Calculated properties

With DFT-HSE06, we obtain for C substituting for O, with H added, near the a-SiO2/a-InGaZnO4 interface (d_int = 1.7 Å (in a-InGaZnO4, from interface #1)) (remark: one site in one model; one charge is only metastable; the passivant doesn't stay bonded at the defect; a nearby site is lower; a lower state of another sort isn't counted; includes a wider rearrangement of the stack; an unsure charge correction; its depth differs with its charge; this method missed its lab check) a thermodynamic transition level ε(+7/+5) relative to the valence band maximum of amorphous InGaZnO4 of 2.72 eV and a thermodynamic transition level ε(+7/-1) relative to the valence band maximum of amorphous InGaZnO4 of 2.71 eV.